First-principles data

Formula  Symmetry  Case  Functional  Remark  Result
Ge  -  V_Ge–V_Ge pair, at the measured lattice, charge -1, spin 1/2, about Cs symmetry, nucleus: Ge with 3 Ge at 2.47 to 2.54 Å, 4.49 Å from the atom with the most spin, mean of 2 alike  HSE  this charge is never the stable one; may be spin-contaminated; the isotropic part lacks core polarization  a_iso(⁷³Ge) -23.2 MHz; ⁷³Ge dipolar hyperfine constant T (A∥ = a_iso + 2T) -1.00 MHz
gaseous HfMe(NMe2)  -  name: (dimethylamido)(methyl)hafnium  PBE0-D3(BJ)//ωB97X-D3(BJ)  not checked against measurements; the spin-orbit correction may lower a closed shell slightly too much  ionisation energy (vertical) 6.14 eV; adiabatic ionisation energy 5.92 eV
diamond (C)  -  Ca_C, charge state -1, 1 unpaired electron  HSE  from a small supercell, whose images affect the defect strongly  distance between Ca and its 2 nearest C neighbours 1.88 angstrom; longitudinal force constant ΦL(Ca–C) for the 2 C atoms nearest to Ca 27.7 eV/Å²; Ca–C distance (3rd to 4th nearest C atoms) 2.01 angstrom; spring constant for stretching between calcium and the 3rd to 4th closest carbon atoms 21.4 eV/Å²
p(2×2)-O/Ir(111) (0.25 ML, fcc hollow)  -  Cl atom (in CH3Cl2Si; bonded to Si) of reacted SiMeCl3 (split into CH3Cl2Si (on Ir and O) and Cl (on Ir)), areal coverage of 0.98 per square nanometer  r²SCAN ΔSCF on r²SCAN+rVV10 geometries  its lab check passed, but had no case like this; other products may be lower  Cl 2p3/2 core-level binding energy relative to EF (calibrated against one experimental peak) 199.32 eV
alpha-Al2O3  R-3c  H_i–Ge_Al pair, charge -1, spin 1/2, about C3 symmetry, nucleus: H with 1 Ge at 1.48 Å and 1 Al at 1.84 Å, part of the defect, 1.48 Å from the atom with the most spin  HSE  -  A_iso(¹H) 139 MHz; T(¹H) (A∥ = A_iso + 2T) 2.70 MHz; net spin within the atom's Voronoi cell 0.060 electrons; l = 0 projected spin population in the atom's PAW sphere 0.035 electrons
α-cristobalite SiO2(101) with 4.9 Q³ silanols/nm²  -  C atom (in C4H12NOSi; bonded to 3 H and Si) of the adsorbed product of the step O-SiMe2(NMe2)* + N2O → O-SiMe(NMe2)(OMe)* + N2 (earlier: SiMe2(NMe2)2 binds at O-H and loses NMe2 as HNMe2), areal coverage of 0.61 per square nanometer  r²SCAN+rVV10  the product may have lower forms  bond distance R(C–H) 1.09 angstrom; bond distance R(C–Si) 1.85 angstrom; z coordinate relative to the highest non-hydrogen atom of the slab without adsorbate 2.8 angstrom
ZnO  P63mc  slip along [0001] on the (10-10) plane, slip between atomic layers separated by 1.87 Å  PBEsol on r²SCAN geometries  not checked against measurements; a relaxation didn't converge; the crystal came apart on this path, so it's no barrier to slip  unstable stacking fault energy γ_usf with relaxation only normal to the slip plane 2399 mJ/m²
amorphous HfO2 film surface with an areal OH density of 6.7/nm²  -  reaction O-H* + HfCl4 → O-HfCl3* + HCl at a full inhibitor layer of bis(dimethylamino)dimethylsilane (bound by SiMe2(NMe2)2 + H* → SiC4H12N* + C2H7N; 1.7 per nm²), less one molecule per cell,, 1.19 nm² slab cell, gas phase at 10 Pa  transition-state theory on HSE06-D3(BJ)//r²SCAN+rVV10  not checked against measurements; from a constrained structure, not a true saddle; one patch of a glass that a learned potential made; the true top may be higher; with estimated vibrations  log₁₀ of the net reaction rate per surface site (s⁻¹) at 150 °C, side reactions ignored 2.3; log₁₀ of the net reaction rate per surface site (s⁻¹) at 250 °C, side reactions ignored 3.9; log₁₀ of the net reaction rate per surface site (s⁻¹) at 350 °C, side reactions ignored 4.1
Si(100)-(2×1):H with one H per dimer atom  -  dicarbonyl(methylcyclopentadienyl)(nitrosyl)molybdenum adsorbed, slab cell with a surface area of 1.18 nm²  r²SCAN+rVV10  -  supercell dipole moment change due to adsorption, positive when the positive end points to the vacuum 0.17 e Å; ΔE_ZPE of adsorption 0.01 eV; entropy of adsorption in the harmonic approximation at 250 °C and 1 bar -188 J/(mol K)
the gas-phase ion-pair formation e⁻ + TaS → Ta⁺ + S⁻ + e⁻  -  -  CCSD(T)//ωB97X-D3(BJ)  not checked against measurements; some of this molecule's thresholds have a large triples correction; a ground state's spin is unsure; an atom's spin-orbit lowering may be too small  thermochemical onset at 0 K 11.09 eV
gaseous InF2Cl  -  name: chlorodifluoroindium  ωB97X-D3(BJ)  -  zero-point vibrational energy 0.125 eV
In-Ga-O in the amorphous phase (In:Ga at. ratio 1:1)  -  O atom (of a hydroxyl; neighbours Ga at 1.92 Å (which has 5 O), In at 2.21 Å (4 O), In at 2.65 Å (7 O); H at 1.013 Å; 1.01 Å from the defect) at interstitial H (charge -1; as a hydroxyl; nearest metals Ga at 2.3 Å, In at 2.5 Å, In at 2.7 Å, In at 2.7 Å and In at 2.9 Å)  LAK on r²SCAN geometries  such values missed their lab check; a learned potential made the glass; metals trap two of the electrons, and in HSE06 such forms are almost never as stable as charge +1; the sign means little, as η is near 1  C_Q(¹⁷O) -3.64 MHz; electric field gradient asymmetry parameter 0.89